Computed values

According to PBEsol ΔSCF on r²SCAN+rVV10 geometries, a C atom (in C3H10HfNO2; bonded to 2 H, N and C) of the adsorbed product of the step O-Hf(NEtMe)2(OH)* + H2O → O-Hf(NEtMe)(OH)2* + HNEtMe (earlier: Hf(NEtMe)4 binds at O-H and loses NEtMe as HNEtMe, then H2O replaces the grafted group's NEtMe with OH, releasing HNEtMe) on α-cristobalite SiO$_2$(101) with 4.9 Q³ silanols/nm² (at a coverage of 0.61/nm²) (remark: its lab check passed, but had no case like this; the product may have lower forms) has a C 1s BE (vs. E$_{vac}$ of the adsorbate-free surface, one-point calibration to experiment) of 291.23 eV.
According to PBE0-D3(BJ)/SMD//B3LYP-D4 with no outer waters, the aqueous conversion of [Fe(HCO3)(OH)(H2O)4]⁺ (octahedral, sextet, ligand bound by 1 O, protonated at O) to [Fe(HCO3)(OH)(H2O)3]⁺ (octahedral, sextet, ligand bound by 2 O, protonated at O) (balanced by liquid water; ligand, in any protonation state: carbonate) (remark: not checked against measurements) has a standard-state Gibbs free energy change (25 °C) of 5.4 kJ/mol.
According to DFT-r2SCAN, an In atom (bonded to 5 O; to 6 O without the defect; 3.68 Å from the defect) at interstitial H (charge +1; as a hydroxyl; nearest metals Ga at 2.5 Å, In at 2.7 Å, Zn at 3.0 Å, In at 3.2 Å and Ga at 3.6 Å) in amorphous InGaZnO4 (cooled at 270 K/ps) (remark: not checked against measurements; a learned potential made the glass; without the cell's charged background, about 0.2 eV higher per unit of positive charge; with the core hole its sign may differ) has an In 1s binding energy shift in the initial-state approximation, relative to the In mean in the pristine film of 0.19 eV and a defect-induced initial-state shift in the In 1s binding energy of the same atom of 0.23 eV.
According to DFT-PBEsol, tetragonal P42/nmc Hf$_{0.5}$Zr$_{0.5}$O$_2$ with Sc and Ta substituting 12.5% and 12.5% of the cations, respectively (no applied stress, one SQS realization with cell contents Hf$_{12}$Zr$_{12}$Sc$_4$Ta$_4$O$_{64}$) (remark: not checked against measurements) has a shortest edge length of the pseudo-cubic unit cell of 5.050 Å, a b$_{pc}$ (a$_{pc}$ ≤ b$_{pc}$ ≤ c$_{pc}$) of 5.053 Å and a length of the longest pseudocubic cell edge of 5.169 Å.
According to r²SCAN+rVV10, a freestanding (011)-oriented ZrO$_2$ thin film 4 cation layers thick, cut from the ferroelectric orthorhombic Pca2_1 phase (polar c axis, F⁻ adsorption on the positive face and F-for-O substitution on the negative face, 1 of each per 38 Å² surface cell) (remark: not checked against measurements) has a mean cation–anion bond length in cation layer 1 (numbered from the positively polarized face) of 2.084 Å, a mean cation–anion bond length in cation layer 2 (numbered from the positively polarized face) of 2.139 Å, a mean cation–anion bond length in cation layer 3 (numbered from the positively polarized face) of 2.144 Å and a mean cation–anion bond length in cation layer 4 (numbered from the positively polarized face) of 2.084 Å.
At the rev-vdW-DF2 level, an adsorbed CH layer on the Si-terminated (210) surface of TiSi (lattice constants b < c < a) (0.97 nm² surface supercell) shows a WF at 1.0 per nm² of 4.55 eV, a q$_{Bader}$ per adsorbate (average, 1.0 nm⁻²) of -1.43 e, a WF at 4.1 per nm² of 4.42 eV, a q$_{Bader}$ per adsorbate (average, 4.1 nm⁻²) of -1.43 e, a WF at 6.2 per nm² of 4.25 eV and a q$_{Bader}$ per adsorbate (average, 6.2 nm⁻²) of -1.44 e.
According to transition-state theory on r²SCAN+rVV10, the reaction N-AlEt2* + N2H4 → N-AlEt(NHNH2)* + C2H6 (co-reactant's ligand exchange; following N-H* + AlEt3 → N-AlEt2* + C2H6; the grafted Al is bonded to one N and one NH2 of the surface) on AlN(10-10) fully covered by NH$_2$ on the top Al sites and H on the top N sites, one per site (surface cell area 0.93 nm²) (remark: this method missed its lab check on barriers) has a log10(k/s⁻¹) from the adsorbed state at 100 °C of -4.7, a log10(k/s⁻¹) from the adsorbed state at 200 °C of -1.1, a log10(k/s⁻¹) from the adsorbed state at 300 °C of 1.2 and a log10(k/s⁻¹) from the adsorbed state at 400 °C of 2.9.
According to DD-r²SCAN, a Hg$_{\mathrm{Hf}}$ center in monoclinic HfO$_2$ (total spin moment of 1 μB in the -3 charge state and 0 μB in the -4 charge state, with a metastable structure in the -4 charge state) (remark: one charge is never the lowest (negative U); such values missed their lab check) has an E(q = -3, R$_{eq}$ of q = -4) − E(q = -3, R$_{eq}$ of q = -3) of 2.04 eV and an E(q = -4, R$_{eq}$ of q = -3) − E(q = -4, R$_{eq}$ of q = -4) of 1.55 eV.